Within RPBE//rev-vdW-DF2, N(CH$_{3}$)$_{2}$ elimination from Mo((CH$_{3}$)$_{3}$CN)2(N(CH$_{3}$)$_{2}$)2* to Mo((CH$_{3}$)$_{3}$CN)2(N(CH$_{3}$)$_{2}$)* + N(CH$_{3}$)$_{2}$* on Mo(110) with a CO precoverage of 9.1 per nm² (1.75 nm² surface supercell) (remark: the reactant is unbound in this method, so this means little; the top lies below the separated reactants or products) is found to have a reaction barrier measured from the adsorbed reactant of -0.13 eV.